Calculated properties

formula & symmetry & system & theory & largest Hf–ligand distance in the first coordination shell [Å] & strain averaged over the two transverse directions [%] \\
\hline
o-hafnium dioxide & #29 & [010] axis strained uniaxially by -1.6% & GGA-PBEsol & 2.211 & 0.462 \\